Formula, Symmetry, Theory, Remark, E_f [eV/atom]
Co-Pd compound Co₂Pd, #164, MACE-MPA-0 (machine-learned potential), -, 0.08
TiTaIrNi5, Pmm2, LDA, doubtful: it includes the strain energy of another functional's geometry, -0.48
InAlPSb, #156, HSE06, -, -0.32
magnesium copper fluoride (Mg₂CuF₈), #12, GAM, doubtful: it includes the strain energy of another functional's geometry, -2.22